According to HSE12, Cr6N2AsP in I-42m (remark: doubtful) has a mixing enthalpy with respect to I4/mcm Cr3NAs and I4/mcm Cr3NP of -5.978 meV atom⁻¹.